Simulation summary

[r2SCAN] Ga₂Te₃ (Imm2): calculated density = 5.383 g cm⁻³, average nearest-neighbor distance = 2.600 Å, cell length a = 4.183 Å, lattice parameter b = 12.64 Å, length of lattice vector c = 6.096 Å, average first-shell bond length around the Te site = 2.646 Å [expt.: Ga2Te3 (sphalerite, F-43m): density 5.75 g/cm³]
[PBEsol] Sc₂Co₂MnFeGe₄ (C222) (remark: not the ground state): mean atomic volume = 14.6 Å³ per atom
[HSE06] ZrAg₅O₃ (P31m): theoretical band-gap energy = 0.00 eV
[AM05] Cd₂HgIn₃Sb₃S₃ (Cm): heat of formation = -0.26 eV/atom
[PBEsol] CaZrSiGeO7 (P1): ΘD (elastic) = 537.0 K
[HSE12s] Pd₇Ag (Fm3̄m): frequency of the lowest Γ-point optical mode (negative values denote imaginary frequencies) = 92.25 cm-1
[r2SCAN] alpha′-Ga₂S₃ (Cc): heat of formation = -0.82 eV/atom [expt.: formation enthalpy -122.8 kcal/mol (298 K)]
[r²SCAN+SOC] Zr2CN4 (P-3m1): theoretical band-gap energy = 2.33 eV
[HSE06] MgTiN₂ (R3̄m), +3% biaxial strain in the (0001) plane: mean atomic volume = 10.2 Å³ per atom
[PBEsol] Nb4AlSiN2 (P-6m2): elastic stiffness constant C33 = 341.8 GPa, elastic stiffness constant C44 = 151.5 GPa, Poisson's ratio (Hill) = 0.306, longitudinal wave velocity of the polycrystalline aggregate = 6.982 km/s, transverse elastic wave velocity in the polycrystal = 3.691 km/s, ΘD (elastic) = 516.0 K
[PBEsol] Hg₃HfTi₂N₆ (C2/m) (remark: doubtful: the gap is so narrow that the bands may be crossed or inverted): theoretical band-gap energy = 0.06 eV
[SCAN+rVV10] Nb₃W₅ (P4/mmm): electronic density of states near the Fermi level (within about 0.2 eV) = 0.465 states/eV per atom
[DD-RSH-CAM] LaNaOSe (P4/nmm), on the lattice of LaAgOSe: theoretical band-gap energy = 4.49 eV
[HSEsol] BeMg₃S₂Te₂ (R3m): mean atomic volume = 24.7 Å³ per atom
[PET-OMat-S (machine-learned potential)] W₆PtGa (Pm3̄) (remark: without LO-TO splitting): highest optical phonon frequency at Γ = 241 cm-1
[r2SCAN] Cs2PdSe2 (Immm) (remark: without LO-TO splitting): highest optical phonon frequency at Γ = 226 cm-1
[PBEsol] Ba2PtAgN (P4/mmm): mean atomic volume = 24.8 Å³ per atom
[r²SCAN+D3(BJ)-ATM] BiGaO₃ (Cm): conduction-band effective mass = 0.38 m0
[HSE06] NaLuBi2O6 (R3): conduction-band effective mass = 0.45 m0
[PBEsol] CuAl (P6/mmm), on the lattice of NiAl: theoretical band-gap energy = 0.00 eV [expt.: unstrained CuAl (body-centered orthorhombic): band gap 0 eV (metallic, no gap)]
[PET-MAD-S 1.6 (machine-learned potential)] BaSn₂F₆ (Immm): heat of formation = -2.95 eV/atom
[PBEsol] La₂AgNiSb₂ (P6̄m2): electronic density of states near the Fermi level (within about 0.2 eV) = 0.924 states/eV per atom, arithmetic mean of the Voigt and Reuss shear moduli = 31.73 GPa, VRH Young's modulus = 84.01 GPa, elastic stiffness constant C11 = 143.5 GPa, elastic stiffness constant C12 = 86.71 GPa, elastic stiffness constant C13 = 56.12 GPa
[PET-OMAD-S (machine-learned potential)] Ta₃TiW₄ (P4/mmm): incompressibility = 218 GPa
[LDA] MnNi₂Al (Fm3̄m): electronic density of states near the Fermi level (within about 0.2 eV) = 0.691 states/eV per atom, mean magnitude of the group velocity on the Fermi surface = 4.211 10⁵ m/s, spin polarization around the Fermi energy = -32.11 %, largest atomic spin magnetic moment = 3.146 Bohr magnetons